Simulation summary

Ir₈Nb₂PbMg₅ (space group Fmm2), close pair by LDA (remark: doubtful: the average over energy may be far from the value at the Fermi level itself, and can even change the other way) → DOS near E_F (about ±0.4 eV) 0.398 states/eV per atom
Au (space group Im-3m) by OFR2 → DOS near E_F (about ±0.4 eV) 0.275 states/eV per atom
PdV₂ (space group Fd-3m) by PBEsol (remark: doubtful: the average over energy may be far from the value at the Fermi level itself, and can even change the other way) → DOS near E_F (about ±0.4 eV) 0.955 states/eV per atom
InTi₄C₂P (space group P-6m2), tantalum on the titanium site (Ta_{Ti}) (site 2 of 2), 1 in 16 by r2SCAN → DOS near E_F (about ±0.4 eV) 0.421 states/eV per atom
TiMoSeTe3 (space group P-1) by LDA → DOS near E_F (about ±0.4 eV) 0.680 states/eV per atom
InLa₄Cl₅ (space group P-1), selenium on the chlorine site (Se_{Cl}) (site 2 of 3), 1 in 20 by LDA → DOS near E_F (about ±0.4 eV) 0.433 states/eV per atom
Sr4Cr3O10 (space group I4/mmm), S substituting for O (site 4 of 4), 5% S by PBEsol (remark: not the ground state) → DOS near E_F (about ±0.4 eV) 0.437 states/eV per atom, spin polarization near the Fermi level 88.20 %, total spin magnetic moment of the cell 11.8 Bohr magnetons, highest spin moment of any atom 1.692 Bohr magnetons
LaYSeS (space group R3m), In substituting for Y, 1 in 7 by HSE06 → DOS near E_F (about ±0.4 eV) 0.340 states/eV per atom